Computed values

crystal; case; method; remark; activation energy of the vacancy hop relative to Nb's own (barrier difference less binding) [eV]
Ti_Nb substitutional defect in amorphous Ni60Nb40; mean over sites; RPBE on r2SCAN geometries; "the same calculation in r2SCAN missed its lab check; a learned potential made the glass; only 2 sites gave a value; sites were chosen for an easy hop of the host's atom"; -0.27